First-principles data

compound & space group & system & functional & remark & result \\
\hline
ruthenium & P6$_{3}$/mmc & B at an interstitial site (B$_\text{i}$) & r²SCAN & not checked against measurements & defect formation energy relative to the lowest-energy B site 0.00 eV \\
noncentrosymmetric orthorhombic Pca2₁ polymorph of ZrO$_{2}$ & - & (111) film with ε$_{xx}$ = ε$_{yy}$ = +2% in the film plane, monodomain, index 1 for the long axis, index 3 for the polarization direction relative to fluorite & r²SCAN & not checked against measurements & elastic stiffness constant C$_{11}$ 266 GPa; elastic stiffness constant C$_{22}$ 367 GPa; elastic stiffness constant C$_{33}$ 369 GPa; elastic stiffness constant C$_{23}$ 112 GPa; elastic stiffness constant C$_{13}$ 67 GPa; elastic stiffness constant C$_{12}$ 91 GPa \\
Sc-doped wurtzite AlN with Sc on 41.7% of cation sites & - & (0001) film, ε$_{xx}$ = ε$_{yy}$ = -3%, single SQS cell (Al$_{28}$Sc$_{20}$N$_{48}$), single ferroelectric domain & r²SCAN & not checked against measurements & effective piezoelectric coefficient d$_{33}$,f of a clamped film along the film normal 5.73 pm/V \\
a-InGaZnO (In:Ga:Zn = 10:1:1) & - & O atom (bonded to 4 In; 3.31 Å from the defect) at interstitial H (charge -1; as a hydroxyl; nearest metals In at 2.6 Å, In at 2.6 Å, In at 2.8 Å, In at 2.9 Å and In at 3.0 Å) & LAK on r2SCAN geometries & such values missed their lab check; a learned potential made the glass; it may ionize in a larger cell; metals trap two of the electrons, and in HSE06 such forms are almost never as stable as charge +1; includes a lasting rearrangement of the glass & ¹⁷O quadrupolar coupling constant C_Q -2.16 MHz \\
splitting of adsorbed O$_{2}$ into 2 oxygen adatoms on the (111) surface of iridium precovered with 1.2 ethylcyclopentadienyl ligands per square nanometer & - & slab cell with a surface area of 1.61 nm² & r2SCAN+rVV10//rev-vdW-DF2 & the same calculation in rev-vdW-DF2 missed its lab check on clean surfaces' barriers; the clean surface's cell may differ in width & transition-state energy relative to that on the clean surface, both referenced to the gas phase 0.00 eV \\
amorphous In-Ga-Zn oxide (In:Ga:Zn = 1:4:1) & - & O atom (bonded to 4 Ga; 3.18 Å from the defect) at an O vacancy holding one H (charge +1; as H on metal; the missing O was bonded to 3 Ga; nearest metals Ga at 1.8 Å, Ga at 2.0 Å, Ga at 2.2 Å, Ga at 3.1 Å and Zn at 3.1 Å) & LAK on r2SCAN geometries & such values missed their lab check; a learned potential made the glass & ¹⁷O quadrupolar coupling constant C_Q -2.97 MHz \\
a-InGaZnO (In:Ga:Zn = 4:2:3) & - & O atom (of a hydroxyl; neighbours Zn at 2.01 Å (which has 4 O), Zn at 2.05 Å (5 O), In at 2.25 Å (4 O); H at 0.978 Å; 0.98 Å from the defect) at interstitial H (charge -1; as a hydroxyl; nearest metals Zn at 2.3 Å, Ga at 2.5 Å, Zn at 2.6 Å, In at 2.8 Å and Zn at 2.9 Å) & HSE06 ΔSCF on r2SCAN geometries & a learned potential made the glass; it may ionize in a larger cell; metals trap two of the electrons, and in HSE06 such forms are almost never as stable as charge +1; includes a lasting rearrangement of the glass; without the cell's charged background, about 0.2 eV higher per unit of positive charge & E$_{B}$(O 1s) − ⟨E$_{B}$(O 1s, defect-free film)⟩ 0.80 eV \\
TiO$_{2}$ in the rutile structure with Ti partially replaced by Mg and W (1 and 1, respectively, in 8 formula units) & - & lowest in energy of the configurations sampled, zero-stress P1 structure, undistorted rutile axes a ≤ b, monodomain at 0 K with strain held fixed & r2SCAN+rVV10 with PBEsol's Born charges and ε∞ & this method missed its lab check; seems to include a switch that may be irreversible; the cell is polar, so this may be a frozen ferroelectric's response; undoped rutile TiO2 comes out much too soft & b-axis relative permittivity between −1 and +1 MV/cm 150; induced dipole moment per unit volume along b at 1 MV/cm (dielectrically stiffer sense) 9.07 μC cm⁻²; W$_{st}$ (1 MV/cm, E ∥ b, stiffer sense) 4.62 J/cm³; change in polarization on applying 1 MV/cm along the softer of the ±b directions 17.26 μC cm⁻²; dielectric energy density at 1 MV/cm applied in the more easily polarised sense of the b axis 3.67 J/cm³ \\
OH on Cl-terminated Si(111), all top-layer Si dangling bonds capped by Cl & - & undissociated, 0.87 molecules/nm² & r2SCAN+rVV10 & not checked against measurements & binding energy to the surface (negative if bound) -1.93 eV \\
amorphous SiO$_{2}$ with 4.1 OH/nm² & - & band of the rock of SiH3 bonded to O (2 modes per cell) at the reacting site before the step O-H* + O-SiH3* → (O)2SiH2* + H2 (earlier: SiH3(NiPr2) binds at O-H and loses NiPr2 as HNiPr2), 1.5 nm² per periodic cell & r2SCAN+rVV10 & not checked against measurements; one small patch, and a learned potential made the glass; less sure, as it couples to atoms that were held & absolute IR intensity A per cell (E-field perpendicular to the surface) 40 km/mol \\
clean (111) surface of copper & - & reaction Hf(NMe2)4 → C8H23HfN4* + H* (by C-H scission; Hf(NMe2)4 = tetrakis(dimethylamido)hafnium) at a full inhibitor layer of (dimethylamino)dimethyl(octyl)silane (bound by SiMe2(nOct)(NMe2) → SiC12H28N* + ½ H2; 1.3 per nm²), 1.48 nm² supercell, gas pressure 10 Pa & transition-state theory on rev-vdW-DF2//r2SCAN+rVV10 & not checked against measurements; an unconfirmed saddle; the inhibitors move aside, over an unknown barrier; with estimated vibrations & E$_{a}$(from adsorbed state, 250 °C) in the Arrhenius rate law 1.32 eV; log k (base 10, k in s⁻¹) for the surface reaction from the adsorbed state at 250 °C -2.8; base-10 logarithm of the reactive sticking coefficient, 250 °C -17.6 \\
gallium oxide & C2/m & monoclinic β-gallia structure with a > c > b and β = 104°, sheared along [001] on (100), all other stresses zero & r²SCAN & - & elastic strain energy per atom at a shear strain of 1.4% 0.6 meV/atom; elastic strain energy per atom at a shear strain of 3.5% 3.4 meV/atom; elastic strain energy per atom at a shear strain of 7% 13.7 meV/atom; elastic strain energy per atom at a shear strain of 10.5% 30.9 meV/atom; elastic strain energy per atom at a shear strain of 14% 55.0 meV/atom; elastic strain energy per atom at a shear strain of 17.5% 85.6 meV/atom \\
CHF$_{3}$ adsorbate on β-phase Si$_{3}$N$_{4}$(0001) with 6.0 F and 6.0 NH per nm² & - & undissociated, 0.67 molecules/nm² & RPBE-D3//r2SCAN+rVV10 & not checked against measurements & binding energy to the surface (negative if bound) -0.20 eV \\
sapphire (alumina) & - & substitutional As impurity at the O site (AsO), q = +5, As relaxed into a vacancy–As_i-like complex, phonon–electron scattering omitted, n$_{def}$ = 1 × 10^20 cm^-3, directional avg. & PBEsol (partly with r2SCAN force constants) + T-matrix and Boltzmann transport & the same calculation in r2SCAN missed its lab check on dopants that give free carriers; the defect's scattering is probably a little low; rough, as an atom is too loosely held to be harmonic & κ$_{L}$ reduction at room temperature 48 %; 1/κ$_{defective}$ − 1/κ$_{pristine}$ at room temperature 25 m K/kW \\
titanium disilicide & Cmcm & substitutional Co impurity at the Ti site (CoTi) & r2SCAN + defect scattering theory & not checked against measurements & direction-averaged residual resistivity per atomic percent in the dilute limit 121 μΩ cm per at.%; specific residual resistivity along the a axis (dilute limit) 92.0 μΩ cm per at.%; Δρ$_{0}$,b/c in the dilute limit 206 μΩ cm per at.%; dilute-limit defect resistivity per at.% for current along c 65.0 μΩ cm per at.% \\
hydroxyl-covered monoclinic HfO$_{2}$($\bar{1}$11) with OH densities of 2.3 nm⁻² (terminal) and 2.3 nm⁻² (bridging) & - & C atom (in C12H14Hf; bonded to H, 2 C and Hf; one of 8 alike) of the adsorbed product of the step O-H* + O-Hf(MeCp)2(OMe)* → (O)2Hf(MeCp)2* + MeOH (earlier: Hf(MeCp)2Me(OMe) binds at O-H and loses Me as CH4), at a coverage of 0.76/nm² & HSE06 ΔSCF on r2SCAN+rVV10 geometries & its lab check passed, but had no case like this; the product may have lower forms & C 1s XPS binding energy referred to the vacuum level of the surface before adsorption and calibrated to a single measured peak 289.76 eV \\
reaction MoH((CH3)3CN)2Cl* + H* → Mo((CH3)3CN)2Cl* + H2* on Mo(110) & - & - & r2SCAN+rVV10//rev-vdW-DF2 & this method puts whole depositions too far uphill; a ligand is bound by another atom than usual & surface reaction energy ΔE, each adsorbate in its own cell 1.56 eV \\
gas-phase ion-pair formation e⁻ + RuCp → Ru⁺ + Cp⁻ + e⁻ & - & - & CCSD(T)//ωB97X-D3(BJ) & not checked against measurements; some of this molecule's thresholds have a large triples correction; an atom's spin-orbit lowering may be too small & minimum energy thermochemically required for the reaction at 0 K 8.81 eV \\
amorphous Si2N2O with 1.7 NH2, 3.4 OH and 3.4 NH per nm² & - & reaction N-H* + PH2(tBu) → N-PH2* + isobutane (PH2(tBu) = (tert-butyl)phosphine), 1.18 nm² cell, gas at 10 Pa & transition-state theory on r2SCAN+rVV10 & this method missed its lab check on sticking probabilities; its edge-sharing tetrahedra may be unusually reactive; one patch of a glass that a learned potential made; the slab has a lower form; with estimated vibrations & log10 of the net turnover frequency in s⁻¹ at 150 °C, neglecting competing reactions -32.2; log10 of the net turnover frequency in s⁻¹ at 250 °C, neglecting competing reactions -26.2; log10 of the net turnover frequency in s⁻¹ at 350 °C, neglecting competing reactions -22.0; log10 of the net turnover frequency in s⁻¹ at 450 °C, neglecting competing reactions -19.0 \\
gas-phase dissociation RuEt(CO)2 → Ru(CO)2 + C2H5 & - & - & PBE0-D3(BJ)//ωB97X-D3(BJ) & not checked against measurements & bond dissociation energy D_0 2.55 eV \\
titanium monosilicide & Pnma & H at a vacancy trap on the Si sublattice, H in 3-fold Ti coordination & PBEsol on rescaled r2SCAN geometries & not checked against measurements & binding energy E$_{b}$ between the vacancy and the H interstitial (zero-point vibrations omitted, positive if binding is favourable) 1.04 eV; trapping energy of interstitial hydrogen at the vacancy (positive if trapping is favourable, including r2SCAN zero-point energy) 1.03 eV \\
B2 RuAl & Pm-3m & Cd on Ru's site & GGA-PBEsol & not checked against measurements & isotropic elastic dipole (positive for lattice expansion) 8.3 eV \\
cubic lanthanum oxide & Ia$\bar{3}$ & substitutional Ge impurity at the La site (GeLa), at the 8a Wyckoff position with 6 O nearest neighbours, average distance 2.45 Å & r2SCAN with HSE06 band edges & r2SCAN misplaces the host's 4f levels; the host's gap may be too narrow; this method missed its lab check & (+/-) CTL above the VBM 2.92 eV; (+/-) CTL below the CBM 2.00 eV \\
Y/Ce co-doped HfO$_{2}$ (6.25/3.12 cat.%, antipolar o-phase, Pbca) with 1.56% of its O sites vacant for charge balance & - & relaxed lattice parameters and positions (zero stress), one Hf$_{29}$Y$_{2}$CeO$_{63}$ SQS, no configurational averaging & r2SCAN+rVV10 & not checked against measurements & computed VBM–CBM gap (counting any defect levels) 2.09 eV \\
AlN(0001) with a mixed 3:1 NH$_{2}$:NH$_{3}$ termination, one group on every top Al atom & - & methoxo(methyl)bis(methylcyclopentadienyl)hafnium adsorbed, 1.00 nm² supercell, gas pressure 10 Pa & transition-state theory on optB88-vdW//r2SCAN+rVV10 & not checked against measurements; the polar slab has an unscreened field & common logarithm of the fraction of sites occupied by the intact molecule at equilibrium at 250 °C, disregarding reactions -5.0 \\
initially clean TiN(100) with 2.8 Cl atoms added per nm² & - & recoil ejection of Cl from the surface, single recoil event of 4.378 eV, outermost Cl knocked outward at 0° to the surface normal, 1 Cl-Ti bond to the substrate, 0.71 nm² supercell at 0 K & r2SCAN molecular dynamics & the fragment may still share charge with the slab where its flight was stopped & largest force drawing Cl back toward the surface 2.00 eV/Å; vertical rise Δz of Cl at maximum force 0.59 angstrom; polar emission angle as the Cl comes clear of the surface 0 deg; lateral kinetic energy of the Cl atom as it clears the surface 0.00 eV; instantaneous kinetic energy of the substrate atoms as the Cl breaks clear 0.26 eV; maximum substrate atom displacement at the moment of Cl escape 0.17 angstrom \\
HF + S(GeH$_{3}$)(GeH$_{2}$OH) → GeH$_{2}$F(OH) + SH(GeH$_{3}$) (in water) & - & un-ionized molecules at 1 M in pure water, without explicit solvation & PBE0-D3(BJ)/SMD//B3LYP-D4 & checked against only a few measurements; the continuum hydrates HF too weakly & ΔG$_{rxn}$ at 25 °C -13.1 kJ mol⁻¹ \\
In substituting for W in free-standing monolayer 2H-WS$_{2}$ & - & - & HSE & such values missed their lab check & (+/0) CTL above the VBM 0.18 eV; donor ionization energy (+/0) 2.19 eV; absolute (+1/0) transition level (vacuum level = 0) -5.94 eV; acceptor ionization energy (0/-) 1.34 eV; (0/-) CTL below the CBM 1.02 eV; absolute (0/-1) transition level (vacuum level = 0) -4.77 eV \\
zinc-blende gallium arsenide & F$\bar{4}$3m & substitutional P impurity at the Ga site (PGa), total magnetization (μB): 0 for q = +2, 1 for q = +1 & HISS & such values missed their lab check & Franck–Condon energy E$_{FC}$ in final charge state +2, from the ground-state geometry of initial charge state +1 0.22 eV; dimensionless Huang–Rhys coupling constant S for the defect relaxing in charge state +2 from its charge +1 geometry 11; effective phonon energy ħΩ in charge state +2, along the +2/+1 configuration coordinate 19 meV; Franck–Condon energy E$_{FC}$ in final charge state +1, from the ground-state geometry of initial charge state +2 0.21 eV; dimensionless Huang–Rhys coupling constant S for the defect relaxing in charge state +1 from its charge +2 geometry 11; effective phonon energy ħΩ in charge state +1, along the +2/+1 configuration coordinate 18 meV \\
CuCl2(001) & - & reaction Cu* + 2 Cl* + 2 HCOOH(g) → Cu vacancy + Cu(HCOO)2(g) + 2 HCl(g) at a top Cu atom (originally bonded to 4 Cl), 1.67 nm² cell & rev-vdW-DF2//r2SCAN+rVV10 & r2SCAN+rVV10 missed its lab check on which materials etch; a lower magnetic state may exist; its electronic state is in doubt & overall reaction energy, normalised to the number of atoms removed 3.21 eV \\
gas-phase reaction BMe2(NEt2) → BMe2(NHEt) + C2H4 & - & - & ωB97M(2)//PBE0-D3(BJ) & not checked against measurements & heat of reaction at 298 K (ΔH, negative if exothermic) 75.7 kJ mol⁻¹ \\
graphite(0001) & - & one impact of a neutral 5 eV Ar atom, incident at 45° from the normal, on a line that passes 1.26 Å from C at the top and 0.43 Å from C at the top, slab at 0 K, depths below the host's highest atom, negative above it & r2SCAN molecular dynamics & the total energy wasn't well conserved; one trajectory, not a mean & increase in potential energy at t = 1.3 fs -0.03 eV; increase in potential energy at t = 15.6 fs 0.08 eV; increase in potential energy at t = 28.6 fs 0.65 eV; increase in potential energy at t = 44.2 fs 1.71 eV; increase in potential energy at t = 62.4 fs 1.81 eV; increase in potential energy at t = 80.6 fs 1.55 eV \\